Computed values

a-In–Ga–Zn–O with cation ratio In:Ga:Zn = 3:1:1, interstitial H (charge 0; as H on metal; nearest metals In at 1.9 Å, Ga at 2.0 Å, Zn at 2.4 Å, In at 3.5 Å and Zn at 3.6 Å)
functional: r2SCAN
remark: not checked against measurements; a learned potential made the glass; the structure isn't a minimum in HSE06; this form is never the stable one in HSE06
standard deviation of the whole ESR pattern from In, Ga and H hyperfine splittings: 29.9 mT
standard deviation of the whole ESR pattern from In, Ga and H hyperfine splittings (without the nucleus that adds most): 13.4 mT
participation ratio of the spin (as a share of a cell of about 170 atoms): 0.028

glassy Ga2O3, O vacancy (charge +1)
functional: LAK on r2SCAN geometries
remark: not checked against measurements; a learned potential made the glass; such forms are almost never the stable ones; some sites may ionize in a larger cell; some sites aren't minima in HSE06
standard deviation of the whole ESR pattern from In, Ga and H hyperfine splittings (mean over 35 sites): 113.4 mT
standard deviation of the whole ESR pattern from In, Ga and H hyperfine splittings (lowest of 35 sites): 53.6 mT
standard deviation of the whole ESR pattern from In, Ga and H hyperfine splittings (highest of 35 sites): 218.8 mT
scatter (1σ) of the standard deviation of the whole ESR pattern from In, Ga and H hyperfine splittings (over 35 sites): 40.2 mT

In-Ga-O in the amorphous phase (In:Ga at. ratio 1:5), interstitial H (charge 0; as a hydroxyl; nearest metals Ga at 2.1 Å, Ga at 2.4 Å, In at 2.7 Å, Ga at 2.7 Å and Ga at 3.3 Å)
functional: r2SCAN
remark: not checked against measurements; a learned potential made the glass; this form is never the stable one in HSE06
standard deviation of the whole ESR pattern from In, Ga and H hyperfine splittings: 115.3 mT
standard deviation of the whole ESR pattern from In, Ga and H hyperfine splittings (without the nucleus that adds most): 12.4 mT
participation ratio of the spin (as a share of a cell of about 180 atoms): 0.026

amorphous In-Ga-Zn oxide (In:Ga:Zn = 1:3:2), O vacancy (charge +1; the missing O was bonded to 2 Ga and 1 Zn; nearest metals Ga at 1.9 Å, Ga at 1.9 Å, Zn at 2.8 Å, Ga at 3.2 Å and Ga at 3.3 Å)
functional: HSE06 on r2SCAN geometries
remark: not checked against measurements; a learned potential made the glass; this form is never the stable one in HSE06
standard deviation of the whole ESR pattern from In, Ga and H hyperfine splittings: 49.2 mT
standard deviation of the whole ESR pattern from In, Ga and H hyperfine splittings (without the nucleus that adds most): 25.7 mT
participation ratio of the spin (as a share of a cell of about 170 atoms): 0.041

Ga-Zn-O in the amorphous phase (Ga:Zn at. ratio 2:1), O vacancy holding one H (charge 0; as H on metal; the missing O was bonded to 3 Ga; nearest metals Ga at 1.6 Å, Ga at 2.1 Å, Ga at 2.1 Å, Zn at 3.4 Å and Ga at 3.5 Å)
functional: LAK on r2SCAN geometries
remark: not checked against measurements; a learned potential made the glass; this form is never the stable one in HSE06
standard deviation of the whole ESR pattern from In, Ga and H hyperfine splittings: 67.8 mT
standard deviation of the whole ESR pattern from In, Ga and H hyperfine splittings (without the nucleus that adds most): 52.1 mT
participation ratio of the spin (as a share of a cell of about 170 atoms): 0.055

a-In–Ga–Zn–O with cation ratio In:Ga:Zn = 2:1:3, O vacancy (charge +1; the missing O was bonded to 1 Ga and 3 Zn; nearest metals Ga at 1.8 Å, Zn at 1.9 Å, Zn at 2.4 Å, Zn at 2.4 Å and Zn at 3.3 Å)
functional: LAK on r2SCAN geometries
remark: not checked against measurements; a learned potential made the glass; it may ionize in a larger cell; this form is never the stable one in HSE06
standard deviation of the whole ESR pattern from In, Ga and H hyperfine splittings: 39.1 mT
standard deviation of the whole ESR pattern from In, Ga and H hyperfine splittings (without the nucleus that adds most): 11.2 mT
participation ratio of the spin (as a share of a cell of about 160 atoms): 0.065

In-Ga-O in the amorphous phase (In:Ga at. ratio 1:2), O vacancy (charge +1; the missing O was bonded to 3 Ga; nearest metals Ga at 1.8 Å, Ga at 2.3 Å, Ga at 2.7 Å, Ga at 2.9 Å and Ga at 3.0 Å)
functional: LAK on r2SCAN geometries
remark: not checked against measurements; a learned potential made the glass; it may ionize in a larger cell; this form is never the stable one in HSE06
standard deviation of the whole ESR pattern from In, Ga and H hyperfine splittings: 137.2 mT
standard deviation of the whole ESR pattern from In, Ga and H hyperfine splittings (without the nucleus that adds most): 21.2 mT
participation ratio of the spin (as a share of a cell of about 180 atoms): 0.026

In-Ga-O in the amorphous phase (In:Ga at. ratio 1:1), O vacancy (charge +1; the missing O was bonded to 3 Ga; nearest metals Ga at 1.8 Å, Ga at 2.0 Å, Ga at 2.5 Å, In at 3.4 Å and Ga at 3.9 Å)
functional: LAK on r2SCAN geometries
remark: not checked against measurements; a learned potential made the glass; it may ionize in a larger cell; this form is never the stable one in HSE06
standard deviation of the whole ESR pattern from In, Ga and H hyperfine splittings: 130.9 mT
standard deviation of the whole ESR pattern from In, Ga and H hyperfine splittings (without the nucleus that adds most): 31.8 mT
participation ratio of the spin (as a share of a cell of about 180 atoms): 0.029

a-In–Ga–Zn–O with cation ratio In:Ga:Zn = 3:2:1, O vacancy holding two H (charge +1; as H2; the missing O was bonded to 2 In, 1 Ga and 1 Zn; nearest metals Ga at 2.0 Å, Zn at 2.6 Å, In at 2.8 Å, In at 3.1 Å and In at 3.6 Å)
functional: LAK on r2SCAN geometries
remark: not checked against measurements; a learned potential made the glass; it may ionize in a larger cell; this form is never the stable one in HSE06
standard deviation of the whole ESR pattern from In, Ga and H hyperfine splittings: 120.5 mT
standard deviation of the whole ESR pattern from In, Ga and H hyperfine splittings (without the nucleus that adds most): 44.1 mT
participation ratio of the spin (as a share of a cell of about 170 atoms): 0.025

InGaZnO4 in a low-density amorphous state at 5.24 g/cm³, O vacancy holding two H (charge +1; as two H on metals; the missing O was bonded to 2 Ga and 2 Zn; nearest metals Ga at 1.8 Å, Zn at 2.1 Å, Ga at 2.7 Å, Zn at 3.0 Å and Zn at 3.6 Å)
functional: LAK on r2SCAN geometries
remark: not checked against measurements; a learned potential made the glass; the structure isn't a minimum in HSE06; this form is never the stable one in HSE06
standard deviation of the whole ESR pattern from In, Ga and H hyperfine splittings: 16.1 mT
standard deviation of the whole ESR pattern from In, Ga and H hyperfine splittings (without the nucleus that adds most): 7.8 mT
participation ratio of the spin (as a share of a cell of about 170 atoms): 0.037

Ga-Zn-O in the amorphous phase (Ga:Zn at. ratio 1:1), O vacancy (charge +1; the missing O was bonded to 2 Ga and 1 Zn; nearest metals Ga at 1.8 Å, Zn at 2.2 Å, Ga at 2.9 Å, Zn at 2.9 Å and Ga at 3.2 Å)
functional: LAK on r2SCAN geometries
remark: not checked against measurements; a learned potential made the glass; this form is never the stable one in HSE06
standard deviation of the whole ESR pattern from In, Ga and H hyperfine splittings: 109.9 mT
standard deviation of the whole ESR pattern from In, Ga and H hyperfine splittings (without the nucleus that adds most): 2.0 mT
participation ratio of the spin (as a share of a cell of about 160 atoms): 0.030

Ga-Zn-O in the amorphous phase (Ga:Zn at. ratio 5:1), O vacancy (charge +1; the missing O was bonded to 3 Ga; nearest metals Ga at 1.6 Å, Ga at 2.7 Å, Ga at 2.8 Å, Ga at 3.1 Å and Ga at 3.4 Å)
functional: LAK on r2SCAN geometries
remark: not checked against measurements; a learned potential made the glass; this form is never the stable one in HSE06
standard deviation of the whole ESR pattern from In, Ga and H hyperfine splittings: 162.9 mT
standard deviation of the whole ESR pattern from In, Ga and H hyperfine splittings (without the nucleus that adds most): 4.2 mT
participation ratio of the spin (as a share of a cell of about 170 atoms): 0.020